rutile GeO2 (P42/mnm); WC; E − E(Fd-3m) -371.6 meV atom⁻¹
tetragonal molybdenum dioxide (MoO2) (I4_1/amd); SCAN (remark: doubtful: it includes the strain energy of another functional's geometry); E − E(Fd-3m) -253.1 meV atom⁻¹
MgAg2 (Immm); GGA-PBE (remark: doubtful: it includes the strain energy of another functional's geometry); E − E(Fd-3m) -89.62 meV atom⁻¹
SnS2 (I-42d); LDA (VWN) (remark: doubtful: it includes the strain energy of another functional's geometry); E − E(Fd-3m) 131.1 meV atom⁻¹
beta-silicon nitride (P6_3/m); GFN1-xTB (tight binding); E − E(Fd-3m) -68.29 meV atom⁻¹
beta-Ge3N4 (P63/m); PET-OMat-S (machine-learned potential); E − E(Fd-3m) -108.5 meV atom⁻¹
cubic In1 Li1 (Pm-3m); PBE+D3(BJ) (remark: doubtful: it includes the strain energy of another functional's geometry); E − E(Fd-3m) -22.06 meV atom⁻¹